Calculated properties

We ran r2SCAN+rVV10 on a full inhibitor layer of aniline (bound by aniline + OH* → C6H6N* + H2O) on hydroxylated m-ZrO$_2$($\bar{1}$11) with 4.5 bridging OH/nm² (1.33 nm² supercell, coverage of 2.3 molecules/nm²) and found that its mean length of the N-Zr bonds to the surface is 2.18 Å, its mean length of the C-Zr bonds to the surface is 2.80 Å, its mean Bader charge of a molecule's largest adsorbed fragment is -0.63 e and its change in the cell's dipole moment from the uninhibited surface (positive if its positive end points outward) is -0.12 e Å. We ran r2SCAN ΔSCF on an O atom (of a hydroxyl; neighbours Zn at 1.93 Å (which has 4 O), Zn at 2.07 Å (4 O), In at 2.43 Å (5 O); H at 0.979 Å; 0.98 Å from the defect) at interstitial H (charge +1; as a hydroxyl; nearest metals Zn at 2.4 Å, Zn at 2.5 Å, In at 2.8 Å, Ga at 3.0 Å and In at 3.1 Å) in non-crystalline In–Ga–Zn oxide with [In]:[Ga]:[Zn] = 2:1:2 (remark: a learned potential made the glass; without the cell's charged background, about 0.2 eV higher per unit of positive charge) and found that its core-level O 1s binding-energy shift (relative to its element's mean in the defect-free film) is 1.82 eV. When Zr replacing Hf in monoclinic HfO$_2$ (overall spin moment 0 μB when the defect charge is 0, 1 μB when it is -1) is calculated with DD-r2SCAN (remark: such values missed their lab check), the relaxation energy (charge 0, from the geometry of charge -1) is 0.96 eV, the Huang Rhys factor (charge 0, from the geometry of charge -1) is 19, the effective phonon energy (charge 0, along the 0/-1 configuration coordinate) is 42 meV and the effective phonon energy (charge -1, along the 0/-1 configuration coordinate) is 38 meV. When the etch step (*O)2SiF2 + H2S(g) → (*O)SiF2(SH) + *OH (H2S breaking the Si-O back bond; once the site has reacted with 1 HF) on amorphous SiO$_2$ with a surface OH concentration of 4.1 × 10¹⁴ cm⁻² (cleavage of the 1.61 Å bond of the Si initially coordinated by F at 1.57 and 1.58 Å and O at 1.60 and 1.61 Å, cell area 1.45 nm²) is calculated with r2SCAN+rVV10 (remark: one patch of a glass that a learned potential made; one site of one small amorphous model; the surface is metastable, as it has a lower form), the zero-point correction to the activation barrier (from the adsorbed state) is -0.04 eV, the zero-point correction to the transition-state energy (relative to the separated reactants) is 0.01 eV, the zero-point correction to the adsorption energy before reaction is 0.06 eV and the zero-point correction to the reaction energy (from the separated reactants to the product) is 0.11 eV.